First-principles data

| crystal | space group | system | theory | remark | result |
|---|---|---|---|---|---|
| H interstitial in low-density amorphous InGaZnO4 (5.24 g/cm³) | - | structure 2, 168 atoms per cell | HSE06 (relaxed in HSE06) | a learned potential made the glass; the activation energy is too high, to judge by measurements | long-range diffusion barrier relative to the most stable site, q = +1 1.14 eV |
| gaseous Mg(NEt2)(OH) | - | name: (diethylamido)(hydroxo)magnesium | binary-encounter-Bethe (BEB) theory on Hartree-Fock orbitals with an ωB97M-V threshold | not checked against measurements | peak total electron-impact ionisation cross-section 17.5 Å²; E(σ_max) for electron-impact ionization 75 eV |
| amorphous Hf0.5Zr0.5O2 on amorphous SiO2 | - | O atom (bonded to 2 Zr at 1.97 to 2.13 Å and 1 Hf at 2.11 Å; 5.7 Å into the amorphous Hf0.5Zr0.5O2 from the interface) in a stack | r²SCAN ΔSCF on HSE06 geometries | atoms' shifts narrowly missed their lab check; one small model of the interface | O 1s core-level shift with respect to the mean binding energy in the a-Hf0.5Zr0.5O2 interior 0.36 eV |
| a-In–Ga–Zn–O with cation ratio In:Ga:Zn = 3:2:1 | - | Ga atom (bonded to 4 O at 1.81 to 1.94 Å), defect-free, melt-quenched sample 1 | LAK on r²SCAN geometries | such values missed their lab check; a learned potential made the glass | ⁷¹Ga quadrupole coupling constant (C_Q) -22.7 MHz |
| HCl adsorbed on Al/Ir-terminated IrAl(110) | - | - | rev-vdW-DF2 | this method missed its lab check | binding energy to the surface (negative if bound) -0.27 eV |
| H_i in a-In-Ga-Zn-O (In:Ga:Zn = 4:2:3) | - | structure 3, 168 atoms per cell | DD-PBE0 + transition-state theory with r²SCAN prefactors | a learned potential made the glass; the activation energy is too high, to judge by measurements; corrected for the glass's own relaxation | lg(D / cm² s⁻¹) at 100 °C for q = +1 -18.9; lg(D / cm² s⁻¹) at 200 °C for q = +1 -15.0; lg(D / cm² s⁻¹) at 300 °C for q = +1 -12.5; lg(D / cm² s⁻¹) at 400 °C for q = +1 -10.8 |
| Cl–Kr pair (neutral atoms, isolated) | - | putative electronic ground state | scalar-relativistic r²SCAN | - | E(HOMO) at a distance of 0.2 Å -4.99 eV; E(HOMO) at a distance of 0.25 Å -5.54 eV; E(HOMO) at a distance of 0.3 Å -5.86 eV; E(HOMO) at a distance of 0.35 Å -5.44 eV; E(HOMO) at a distance of 0.4 Å -4.44 eV; E(HOMO) at a distance of 0.45 Å -3.60 eV |
| the gas-phase ion-pair formation e⁻ + InCpCl2 → InCpCl⁺ (rearranged) + Cl⁻ + e⁻ | - | - | B2GP-PLYP-D3(BJ)//ωB97X-D3(BJ) | not checked against measurements | thermochemical threshold at 0 K 6.80 eV |
| hydroxylated α-Al2O3(0001) (15.3 bridging OH/nm²) | - | surface O atom (bonded to 2 Al, and to Hf of the adsorbate; level with the adsorbate-free surface's top heavy atom; one of 3 alike) beside the adsorbed product of the step O-H* + (O)2Hf(NEtMe)2* → (O)3Hf(NEtMe)* + HNEtMe (earlier: Hf(NEtMe)4 binds at O-H and loses NEtMe as HNEtMe, then the grafted group loses NEtMe as HNEtMe to another O-H), coverage = 0.73/nm2 | HSE06 ΔSCF on r²SCAN+rVV10 geometries | its lab check passed, but had no case like this; the product may have lower forms | O 1s binding energy (referenced to the vacuum level of the adsorbate-free surface, calibrated to one measured line) 534.17 eV; XPS chemical shift of O 1s from the substrate component 0.02 eV |
| β-phase Si3N4 (10-10) surface with areal densities of 4.5 NH2/nm² and 4.5 NH/nm² | - | band of the symmetric N-H stretch of hydrogen-bonded NH2 bonded to Si (6 modes per cell), supercell cross-section 1.3 nm² | r²SCAN+rVV10 | such values missed their lab check in r2SCAN+rVV10 | ν̃_harm of the band's lowest-wavenumber component 3420 cm-1; maximum harmonic wavenumber among the band's modes 3432 cm-1 |
| He–Ga pair (neutral atoms, isolated) | - | putative electronic ground state | scalar-relativistic r²SCAN | - | E(HOMO) at a distance of 1.3 Å -3.48 eV; E(HOMO) at a distance of 1.4 Å -3.38 eV; E(HOMO) at a distance of 1.5 Å -3.31 eV; E(HOMO) at a distance of 1.6 Å -3.26 eV; E(HOMO) at a distance of 1.8 Å -3.19 eV; E(HOMO) at a distance of 2 Å -3.16 eV |
| Ta vacancy (V_Ta) in amorphous Ta40W35Si25 | - | avg. over sites | PBEsol on r²SCAN geometries | not checked against measurements; a learned potential made the glass; only 2 sites gave a value; sites were chosen for an easy hop of the host's atom | E_f (vs. bulk Ta) 2.85 eV |
| one C atom filling a monovacancy 4.6 Å beneath the Nb(110) surface | - | carbon relaxes away from the ideal site | r²SCAN+rVV10 on rescaled rev-vdW-DF2 geometries | the same calculation in rev-vdW-DF2 missed its lab check on pure metals | ΔE for host + CH4(g) → host with C in place of one Nb + 2 H2(g) + Nb(s) 3.13 eV |
| the gas-phase reaction TaO(NEtMe)3 → TaO(NEtMe)2 + NEtMe | - | - | a collision-limit estimate on ωB97M(2)//PBE0-D3(BJ) | not checked against measurements | upper limit of log10 k∞ (k∞ in s⁻¹) at 200 °C -22.1; upper limit of log10 k∞ (k∞ in s⁻¹) at 300 °C -14.6; upper limit of log10 k∞ (k∞ in s⁻¹) at 400 °C -9.4 |
| aqueous cleavage of the Si-H bond of Si(BH3⁻)(SiH3)(OH)-H (a cluster model of silicon with boron) by HF | - | with 3 extra explicit water molecules and 1 M etchant, via an associative route | ωB97M-V/SMD//B3LYP-D4 | this method missed its lab check | ΔG‡ component at 25 °C from the electronic energy in vacuum 87.9 kJ mol⁻¹; continuum solvation correction ΔΔG_solv to the free-energy barrier at 25 °C -24.1 kJ mol⁻¹; zero-point energy contribution to the Gibbs free energy of activation at 25 °C -3.0 kJ mol⁻¹; thermal enthalpy correction to ΔG‡ (excluding ZPE) at 25 °C -0.6 kJ mol⁻¹; −TΔ‡S (25 °C) 49.2 kJ mol⁻¹ |
| the reaction H2* + F* → HF* + H* on Al-terminated Al3Ti(110) | - | - | rev-vdW-DF2 | this method missed its lab check; the saddle has no imaginary mode on a rigid slab; DFT didn't follow the whole path | activation energy Ea (reference: reactants adsorbed separately) 1.26 eV |
| gas-phase reaction Ga(NMe2)3 → GaH(NMe2)2 + MeN=CH2 | - | - | ωB97M(2)//PBE0-D3(BJ) | not checked against measurements | one-step enthalpy of the transition state relative to the reactants at 298 K 192.1 kJ mol⁻¹ |
| Rh2P | Fm-3m | - | RPBE | not checked against measurements | areal ballistic conductance for transport normal to the (001) plane 0.780 ×10¹⁵ S/m²; areal ballistic conductance for transport normal to the (110) plane 0.750 ×10¹⁵ S/m²; areal ballistic conductance for transport normal to the (111) plane 0.761 ×10¹⁵ S/m²; average Sharvin conductance per unit area over all plane orientations 0.761 ×10¹⁵ S/m² |
| interstitial C at the asymmetric 86° grain boundary (8 -9 1 5)/(4 -3 -1 -15) in hcp Ru | - | site ranked 8 of 84 from the most stable by a learned potential, 0.97 solute atoms per nm² | PBEsol + Landauer transport | the same calculation in r2SCAN missed its lab check on pure metals' clean boundaries | ΔγGB (specific resistance change from the clean GB) 0.013 fΩ m²; area-specific resistance 0.828 fΩ m²; electron reflection coefficient R (mean), (8 -9 1 5) side incidence 54.6 %; electron reflection coefficient R (mean), (4 -3 -1 -15) side incidence 60.4 %; Landauer conductance divided by cross-sectional area 0.6939 ×10¹⁵ S/m² |
| H-covered Ge(110) surface, apart from the reacting sites | - | reaction GeH3CH3(g) → GeH2CH3* + H* (dissociative adsorption) at two bonded surface atoms (bare Ge and bare Ge), periodic surface cell, 1.36 nm² | r²SCAN+rVV10 | - | TS distance between the two Ge atoms that become bonded 2.95 Å; d(H–Ge) at the TS (bond formed) 1.63 Å; transition-state interatomic distance of the Ge–H bond broken in the reaction 1.93 Å; νi(TS), lower bound 278 cm-1 |
| bare monoclinic HfO2(-111) | - | N atom (bonded to 2 C and Si, and to Hf of the surface) of intact adsorbed SiMe3(NMe2), coverage 0.76 per nm² | HSE06 ΔSCF on r²SCAN+rVV10 geometries | its lab check passed, but had no case like this | N 1s binding energy (referenced to the vacuum level of the adsorbate-free surface, calibrated to one measured line) 404.45 eV |
| gaseous Fe(C6H6) | - | name: (benzene)iron | binary-encounter-Bethe (BEB) theory on Hartree-Fock orbitals with an ωB97M-V threshold | not checked against measurements; Hartree-Fock's electronic state may differ from DFT's; spin-contaminated | peak total electron-impact ionisation cross-section 17.2 Å²; E(σ_max) for electron-impact ionization 74 eV |
| borosilicate glass with four B to 15 Si (modelled as Si30B8O72) | - | one H2 molecule, at one cell's bottleneck, in a ring of 8 Si and 8 O atoms, centred 2.09 Å from the nearest atom of the undisturbed glass, closest contact H to O 2.41 Å | transition-state theory on r²SCAN+rVV10 | not checked against measurements; the glass is a bond-switching model; uncertain by an order of magnitude or more; a real film may be far more permeable | log₁₀[P/(mol m⁻¹ s⁻¹ Pa⁻¹)] (that cell, dilute gas, 25 °C) -18.1; log₁₀[P/(mol m⁻¹ s⁻¹ Pa⁻¹)] (that cell, dilute gas, 200 °C) -16.0; log₁₀[P/(mol m⁻¹ s⁻¹ Pa⁻¹)] (that cell, dilute gas, 400 °C) -14.8; log₁₀[P/(mol m⁻¹ s⁻¹ Pa⁻¹)] (that cell, dilute gas, 900 °C) -13.6 |
| amorphous ternary oxide containing gallium and zinc in a mole ratio of 2 to 1 | - | O atom (bonded to 1 Ga and 2 Zn; 3.12 Å from the defect) at interstitial H (charge +1; as a hydroxyl; nearest metals Ga at 2.4 Å, Zn at 2.5 Å, Zn at 2.5 Å, Ga at 2.7 Å and Ga at 2.8 Å) | LAK on r²SCAN geometries | such values missed their lab check; a learned potential made the glass | ¹⁷O quadrupole coupling constant (C_Q) 5.39 MHz |
| H-terminated Si(111) (one H per top Si atom) with 3.5 H per nm² additionally adsorbed | - | removal of one surface atom as SiH2(g), 1.15 nm^2 surface supercell | RPBE//r²SCAN+rVV10 | not checked against measurements; a rebuilt layer, which a real surface needn't reach; an upper bound | lowest-energy removal cost among the sites examined, any ligands taken off the surface 3.41 eV |
| reaction CpH* → (Cp)* + H* on Ru/Si-terminated CsCl-type RuSi(110) | - | - | optB88-vdW//rev-vdW-DF2 | the same calculation in rev-vdW-DF2 missed its lab check | forward barrier Ea,fwd, referenced to the adsorbed reactant 1.04 eV; transition-state energy relative to the gas-phase reactant -0.24 eV |
| Al | Fm-3m, #225 | Ta_Al at the 1/2⟨110⟩ edge dislocation, dislocation with b = 1/2⟨110⟩ lying along ⟨112⟩ in the (111) slip plane, defect–image distance 9.8 Å along the line | r²SCAN on PBEsol geometries | this method missed its lab check; only the best place tried, as it's hardly bound or is repelled | segregation energy to the dislocation, sign chosen so that positive means attraction -0.03 eV |
| *SiCl2CH3 → *CH3 + *SiCl2 on the Si-terminated (10-12) facet of NbSi2 | - | - | RPBE//rev-vdW-DF2 | not checked against measurements | ΔrE for separately adsorbed species -0.04 eV |
| AlN(10-10), with one NH2 on each top Al and one H on each top N, after adsorbing 8.6 HCl per nm² | - | removal of one surface atom as NH3(g), 0.93 nm^2 surface supercell | RPBE//r²SCAN+rVV10 | not checked against measurements; an upper bound | lowest-energy removal cost among the sites examined, any ligands taken off the surface 0.43 eV |
| gaseous GeH3(tBu) | - | name: (tert-butyl)germane | binary-encounter-Bethe (BEB) theory on Hartree-Fock orbitals with an ωB97M-V threshold | not checked against measurements | electron collisional ionisation rate coefficient in a Maxwellian plasma with kT_e = 2 eV 2.9e-16 m³/s; electron collisional ionisation rate coefficient in a Maxwellian plasma with kT_e = 3 eV 2.6e-15 m³/s; electron collisional ionisation rate coefficient in a Maxwellian plasma with kT_e = 5 eV 1.8e-14 m³/s; electron collisional ionisation rate coefficient in a Maxwellian plasma with kT_e = 10 eV 1e-13 m³/s |
| otherwise clean InP(001)-2×4 with mixed dimers | - | reaction H2(g) + CH3* → H* + CH4(g) (exchange with a surface group; the molecule's H atom bonds to the surface group's C atom, and the rest of the molecule stays on the surface) at a surface In atom, a neighbouring P bears H, 2.77 nm² cell | transition-state theory on ωB97M-V//r²SCAN+rVV10 | not checked against measurements | log10 of the number of barrier crossings per second per free site from the gas at 1 Torr, 400 °C -9.7; log10 of the number of barrier crossings per second per free site from the gas at 1 Torr, 550 °C -7.2; log10 of the number of barrier crossings per second per free site from the gas at 1 Torr, 700 °C -5.5 |
| amorphous In-Ga-Zn oxide (In:Ga:Zn = 1:3:2) | - | In atom (neighbours O at 2.05, 2.06, 2.15, 2.20 and 2.33 Å; nearest metal Ga at 3.17 Å; 5.07 Å from the defect) at an O vacancy (charge +1; the missing O was bonded to 2 Ga and 1 Zn; nearest metals Ga at 1.8 Å, Ga at 1.9 Å, Zn at 2.7 Å, Ga at 3.5 Å and Zn at 3.6 Å) | HSE06 on r²SCAN geometries | not checked against measurements; a learned potential made the glass; this method's Ga and In couplings were 30 to 70% too small in two measured radicals; the isotropic part lacks core polarization; this form is never the stable one in HSE06 | isotropic hyperfine parameter a for In-115 67.3 MHz; principal ¹¹⁵In hyperfine coupling constant of least magnitude 62.9 MHz; ¹¹⁵In hyperfine interaction along the principal axis of second-strongest coupling 63.2 MHz; principal value of A(¹¹⁵In) with the largest magnitude 75.6 MHz |